First-principles data

RPBE gives PrRh₂P₂ (P4/nmm) (remark: −0.75 eV on another face) an adsorption energy of H less that of N by RPBE of -0.199 eV.
RPBE predicts that YMgZn (P6̄2m) (remark: +1.80 eV on another face) has an adsorption energy of H less that of N by RPBE of 0.88 eV.